Task: estimate the GGA-PBEsol result for La2Y2N3F3 (space group Pm).
Answer: calculated widest gap near the Fermi level 1.191 eV and calculated gap between filled and empty levels 1.191 eV

Q: What does GGA-PBEsol give for Hf2GeSiO8 (space group I-4)?
A: The electron effective mass is 1.20 electron masses.

Task: estimate the r2SCAN meta-GGA result for ordered Hf0.75Zr0.25N (space group P4/mmm, no. 123).
Answer: lattice constant a 3.203 Å and lattice constant c 9.069 Å

Q: What does GGA-PBEsol give for In3AsSb2(010) (space group Imm2, no. 44) (t_film = 13.5 Å)?
A: The surface energy is 0.45 J/m².

Q: What does GGA-PBEsol give for Cu(111) (t_film = 6.2 Å)?
A: The work function is 4.86 eV.
In the lab, the (111) surface of Cu (Fm-3m) shows a work function of 4.94 eV (single crystal, (111) face, clean surface).

Task: estimate the r2SCAN meta-GGA result for the (11-20) surface of LaY (space group P3m1) (7.4 Å film).
Answer: surface energy 0.93 J/m²

Task: estimate the MACE-MPA-0 (machine-learned potential) result for the (11-20) surface of InGaPSb (space group R3m) (6.3 Å film).
Answer: surface energy 0.31 J/m²

Task: estimate the GGA-PBEsol result for CrB(001) (space group Cmcm, no. 63) (t_film = 8.7 Å).
Answer: magnetic moment 0.19 μB per atom

Task: estimate the GGA-PBEsol result for a neutral Na vacancy (site 1 of 2) in Na2H6SeSO10 (space group P1) (40-atom cell).
Answer: calculated widest gap near the Fermi level 4.009 eV and calculated gap between filled and empty levels 0.000 eV

Task: estimate the GGA-PBE result for the point defect Pt_Li in RbLiSe (space group P4/nmm, no. 129) (sublattice concentration 1/8).
Answer: calculated widest gap near the Fermi level 0.722 eV and calculated gap between filled and empty levels 0.000 eV

Task: estimate the GGA-PBEsol result for the point defect Br_Te (4-fold site) in a sheet of LaTe3 (sublattice concentration 1/24).
Answer: lattice constant a 4.058 Å, lattice constant b 6.267 Å, height between the outermost atoms 7.596 Å, mean distance from the doped site to its 4 nearest neighbours 3.131 Å and change in area per atom 0.723 %

Q: What does GGA-PBEsol give for Ta2Nb2C3N (space group P3m1, no. 156)?
A: The calculated band gap is 0.00 eV.

Q: What does GGA-PBEsol give for Ag(10-11) (space group R-3m, no. 166) (t_film = 12.3 Å)?
A: The work function is 4.53 eV.
In experiments on Ag (Fm-3m), the work function is 4.74 eV.

Q: What does PET-OMat-S (machine-learned potential) give for Ag2Ga2S3Te (space group P1)?
A: The volume is 24.3 Å³ per atom.

Task: estimate the GGA-PBEsol result for Ti2V2Mn2FeCo (space group P4mm).
Answer: calculated band gap 0.00 eV

Q: What does DFT-LDA give for a 2D sheet of ordered W0.5Mo0.5Te2 (space group Cm, no. 8) (1L nanosheet)?
A: The ionization energy is 5.04 eV.

Q: What does GGA-PBEsol give for BaTa3O6 (space group R3m)?
A: The density of states within about 0.4 eV of the Fermi level is 0.351 states/eV per atom.

Q: What does HSE06 hybrid DFT give for Si(111) (6.3 Å slab, dangling bonds saturated with H)?
A: The ionization energy is 5.34 eV.

Task: estimate the DFT-LDA result for a sheet of Bi2Sb2SeTe5 (space group Pm) (3 layers).
Answer: calculated smallest direct gap 0.312 eV

Task: estimate the r2SCAN meta-GGA result for Ba3Zr2O7 (space group I4/mmm, no. 139).
Answer: lattice constant a 4.205 Å and lattice constant c 21.85 Å

Task: estimate the PBE+D3(BJ) result for a 2D sheet of PbSnO2 (space group P4/nmm, no. 129) (3L).
Answer: mean distance to the nearest neighbour 2.277 Å and mean spacing of the layers 4.947 Å

Q: What does PET-MAD-S 1.6 (machine-learned potential) give for Si2CGe(100) (space group Pmn2_1, no. 31) (t_film = 6.6 Å)?
A: The surface energy is 0.77 J/m².

Task: estimate the vdW-DF-C09 result for L10 NiPt(110) (space group P4/mmm, no. 123) (t_film = 11.4 Å).
Answer: density of states within about 0.2 eV of the Fermi level 1.567 states/eV per atom, spin polarisation near the Fermi level -51.32 % and largest spin moment on one atom 0.747 μB

Task: estimate the r2SCAN+D3(BJ)-ATM result for the neutral point defect V_Ti in ordered Hf0.25Zr0.5Ti0.25O2 (space group I-4, no. 82) (supercell of 48 atoms).
Answer: net spin moment of the cell 4 μB and largest spin moment on one atom 0.755 μB